Simulation summary

DFT (r2SCAN) predicts that cubic BHf3Pb [Pm-3m] has a Wulff-averaged surface energy of 1.70 J m⁻², a Wulff area fraction of the main facet family of 54 %, a flatness of the minimum-surface-energy crystal shape of 1, an elongation of the Wulff shape of 1, an equilibrium crystal shape (ECS) sphericity Ψ of 0.93 and a formation energy at a particle size of 5 nm of -0.051 eV/atom.
r²SCAN+rVV10 predicts that the trigonal Cd2Se2TeZn (01-13) surface [P3m1] has a specific surface energy of 0.53 J m⁻².
BEEF-vdW, on RPBE's structures gives the hexagonal Au3BCu2Pt3 (11-20) surface [P-62m] (slab: large) a BEEF-vdW oxygen adsorption energy E_ads of 0.20 eV, an OH adsorption energy (BEEF-vdW) of -0.74 eV and a BEEF-vdW adsorption energy difference E_ads(O) − E_ads(OH) of 0.94 eV.
DFT (r2SCAN) gives orthorhombic HoLaO4SiTe [Pbcm] (remark: 4f moments left out) a magnetic moment per atom of 0.00 μ_B/atom.
DFT (r2SCAN) gives rhombohedral B6O12U [R-3] an elastic shear modulus of 15 GPa and a Young modulus of 32 GPa.
DFT (r2SCAN) predicts that orthorhombic Cd4S3Se [Pmn21] has a bulk elastic modulus of 58 GPa.
r²SCAN+rVV10 gives orthorhombic Al2CuLiP4Rb4 [Pmm2] a magnetic moment per atom of 0.00 μ_B/atom.
r²SCAN+rVV10 predicts that the neutral V_Te defect in rhombohedral As2Ca2CdMgTe [R3m] (Te-rich) has a ΔE_f of 4.47 eV.
r²SCAN+rVV10 predicts that orthorhombic AgHfIrS4 [Ima2] has a magnetic moment per atom of 0.00 μ_B/atom.
r²SCAN+rVV10 predicts that monoclinic HgN10OP6 [C2/m] has an E_form of -0.57 eV/atom.
r²SCAN+rVV10, with faces that a learned potential relaxed and DFT didn't predicts that Sr4Al6O13 [I-43m] has a formation energy of a 5 nm nanoparticle from MLIP-relaxed slabs (no DFT relaxation) of -3.109 eV/atom.
r²SCAN+rVV10 gives orthorhombic Sc3Te4 [Cmmm] a Wulff-averaged surface energy of 0.54 J m⁻², a Wulff area fraction of the main facet family of 60 %, a flatness of the minimum-surface-energy crystal shape of 1.02, an elongation of the Wulff shape of 1.13, an equilibrium crystal shape (ECS) sphericity Ψ of 0.86 and a formation energy at a particle size of 5 nm of -1.304 eV/atom.
DFT (r2SCAN) gives MnIr2 [Cm] a minimum site-exchange energy of two unlike atoms of 0.21 eV.
DFT (r2SCAN) predicts that Ni3Rh2AgGa4Bi [P4/nmm] has a bulk elastic modulus of 131 GPa.
r²SCAN+rVV10 gives SrAs2Te [Cmcm] a magnetic moment per atom of 0.00 μ_B/atom.
r²SCAN+U+rVV10 gives monoclinic Mn3O8Te2 [C2] (remark: the magnetic order is undecided) a ferromagnetic stabilization energy relative to the lowest competing magnetic order of -19 meV per magnetic atom.
r²SCAN+rVV10 gives ZnBe4Se5 [C2] an E_form of -0.91 eV/atom.
r²SCAN+rVV10 gives orthorhombic Al2As4BeSn [Pmn21] a bulk elastic modulus of 73 GPa.
DFT (r2SCAN) gives tetragonal PrSbTe [P4/nmm] (face: (0 0 1)) a Wulff-averaged surface energy of 0.47 J m⁻², a Wulff area fraction of the main facet family of 48 %, a flatness of the minimum-surface-energy crystal shape of 1.63, an elongation of the Wulff shape of 1, an equilibrium crystal shape (ECS) sphericity Ψ of 0.87 and a formation energy at a particle size of 5 nm of -1.259 eV/atom.
DFT (r2SCAN) predicts that tetragonal platinum(II) sulfide [P42/m] has a bulk elastic modulus of 159 GPa.
DFT (r2SCAN) gives Ca6AlSi2 [Pnma] an elastic shear modulus of 20 GPa and a Young modulus of 50 GPa.
hybrid DFT (HSE06) predicts that monoclinic Ac2HfMgS6 [P21/c] has a computed direct gap E_g^dir of 3.15 eV.
DFT (r2SCAN) predicts that orthorhombic IrLaO3 [Pnma] has an elastic shear modulus of 55 GPa and a Young modulus of 150 GPa.
r²SCAN+U gives triclinic AsCs8Mo3O16 [P-1] an atomic volume of 23.1 Å3/atom.